Computed values

Within GGA-PBEsol, YSc4N5 (space group R-3m, No. 166) (+2% uniaxial strain along [1-100]) is found to have a mean atomic volume of 12 Å³ per atom.

Within HISS, HfZrB4 (space group P6/mmm) (-3% biaxial strain in the (10-10) plane) is found to have a mean atomic volume of 9 Å³ per atom.

Within r²SCAN+D3(BJ), C8H6F3NO (space group P-1, No. 2) (at 1.5 GPa) (remark: without LO-TO splitting) is found to have a highest Γ-point phonon frequency of 3465 cm^-1.

PbHg3SSe3 (space group P3m1, No. 156) was studied in vdW-DF, where its calculated E_g^dir equals 0.324 eV.

Ti5Co4Al (space group P4/mmm, No. 123) was studied in r²SCAN (remark: doubtful: it relaxed to a cell whose proportions differ from the given one's by over 8%), where its mean atomic volume equals 14 Å³ per atom.

Within GGA-PBEsol, Ba2Sr2Se3Te (space group I4/mmm) (at 4 GPa) is found to have a calculated E_g^dir of 1.390 eV.

Within r²SCAN, NiPd7B4 (space group Cm, No. 8) (-0.8% uniaxial strain along [001]) is found to have a mean atomic volume of 12 Å³ per atom.

Within rVV10, GeBi2Te4 (space group R-3m, No. 166) (-2.4% uniaxial strain along [11-20]) is found to have an electron effective mass of 0.12 m0.